Calculated properties

MgCl2·2H2O in C2/m; r2SCAN+rVV10; chain–chain binding energy E_bind: 437 meV/Å; chain binding energy excluding the van der Waals correction: 361 meV/Å
Ga2GeBr8 in C2/m; rev-vdW-DF2; chain–chain binding energy E_bind: 145 meV/Å
Ga2GeI8 in C2/m; r2SCAN+rVV10; chain–chain binding energy E_bind: 155 meV/Å